Compound; Symmetry; Case; Theory; Remark; Result
amorphous oxide of Ga and Zn in the atomic ratio 1:5; -; "O atom (bonded to 2 Ga and 1 Zn; 3.31 Å from the defect) at an O vacancy with one H 2.5 Å away (charge -1; as H on metal; the missing O was bonded to 1 Ga and 3 Zn; the metals nearest to the vacant site are Ga at 1.6 Å, Zn at 1.6 Å, Zn at 1.7 Å, Zn at 2.5 Å and Ga at 3.2 Å)"; HSE06 on r2SCAN geometries; "such values missed their lab check; a learned potential made the glass; metals trap two of the electrons, and in HSE06 such forms are almost never as stable as charge +1"; nuclear quadrupole coupling constant C_Q of ¹⁷O 5.33 MHz
PbZrO3; Pbam; Nb on Pb's site, on the 4h site with 8 O neighbours at a mean 2.73 Å; r2SCAN with HSE06 band edges; a further charge may be stable; "highest thermodynamically stable charge state 3 e; lowest thermodynamically stable charge state -5 e"
alpha-Al2O3; R-3c; Be on Al's site, charge +2, spin 3/2, about C3 symmetry, nucleus: Be with 3 O at 1.58 Å, part of the defect, 2.84 Å from the atom with the most spin; HSE06; -; "principal hyperfine value of Be-9, smallest in magnitude -0.12 MHz; intermediate-magnitude principal ⁹Be hyperfine value 0.43 MHz; ⁹Be hyperfine eigenvalue with the largest magnitude 0.43 MHz"
In interstitial near the amorphous HfO₂/amorphous In₃GaZn₂O₈ interface; -; 0.5 Å into amorphous HfO₂ from interface 1, bonded to 5 O at charge +3 and to 5 O + 1 Zn at charge +1; HISS; "one site in one model; shallow levels aren't counted; includes a wider rearrangement of the stack; the defect moves or rebonds away from this site"; "lowest-formation-energy charge state with the Fermi level at the valence band edge of amorphous In₃GaZn₂O₈ 3 e; equilibrium defect charge in the n-type limit, EF = EC of amorphous In₃GaZn₂O₈ 1 e"
monoclinic HfO₂; -; Ta-Ba pair (Ta_Hf–Ba_Hf), spin state with total moment 0 μB for defect charge +1 and 1 μB for defect charge 0; r2SCAN; "one charge is never the lowest (negative U); the carrier changes its orbital on the way; the host also self-traps holes; from an extrapolated curve; such barriers missed their lab check, and real ones can be far lower"; "ΔEb for hole capture, q = 0 (classical, from potential energy curves along the configuration coordinate) 0.63 eV; Marcus-theory energy barrier to hole capture, initial charge 0 0.72 eV"
an extra Rh atom in amorphous Y2Si2O7; -; charge -1, Fermi level at mid-gap, mean over cells' lowest sites; HSE06 on r2SCAN geometries; "not checked against measurements; a learned potential made the glass"; solution energy relative to an isolated Rh atom -1.03 eV
molybdenum silicide (Mo₃Si); Pm3̄n; Ag solute, Δμi ≤ 0 and vacancy E_f ≥ 0 as the only bounds on the rich limits, no limits from other compounds; PBEsol on r2SCAN geometries; not checked against measurements; "Mo-rich equilibrium activation enthalpy of interstitial diffusion, with its most stable site as the zero of energy 7.82 eV; Si-rich equilibrium activation enthalpy of interstitial diffusion, with its most stable site as the zero of energy 6.56 eV"
amorphous SiOCN containing 11 atomic percent hydrogen (modeled as Si₄₀O₄₀N₁₈C₁₀H₁₄); -; reaction Si-O + HBr → Si-Br + H-O of one molecule with one Si-O bond, single typical site: bond length 1.62 Å, Si under attack with 3 O and 1 N neighbors, departing O with 2 Si neighbors and a bond angle of 120°; rev-vdW-DF2 on r2SCAN+rVV10 geometries; "barely checked against measurements; the glass is a bond-switching model; probably about 0.2 eV too low, to judge by coupled cluster on molecules; the highest of 2 saddles; the attacked bond doesn't fully break; the search may have missed a lower form"; "barrier height ΔE‡ relative to the infinitely separated molecule and glass 2.45 eV; barrier height from the molecule's lowest-energy configuration adjacent to the bond 2.89 eV"